Compound & Symmetry & Functional & Absolute value of the spin moment μS at the V site (SOC included) [μB] & Total spin moment (SOC included) [μB per formula unit] \\
\hline
NaTlV2Cl8 & R-3, No. 148 & r²SCAN+U+rVV10 & 1.65 & 4.00 \\